Simulation summary

crystal, symmetry, system, functional, remark, A(¹⁸¹Ta) principal component (smallest in magnitude) [MHz], ¹⁸¹Ta hyperfine matrix eigenvalue with the middle absolute value [MHz], principal ¹⁸¹Ta hyperfine coupling constant (largest in magnitude) [MHz]
HfO2 (hafnium oxide), "Pca2_1, No. 29", "complex of Sc incorporated on the Hf sublattice and Ta incorporated on the Hf sublattice, charge +1, spin 1/2, about C1 symmetry, nucleus: Ta with 7 O at 1.89 to 2.21 Å, part of the defect, 3.48 Å from the atom with the most spin", hybrid DFT (HSE06), transition-metal guests' couplings missed their lab check; the PAW potential made test molecules' isotropic parts too large; the electron may be partly the host's own; the isotropic part lacks core polarization; in a test radical the isotropic part was over 25% off the all-electron value, -0.68, -1.01, -1.12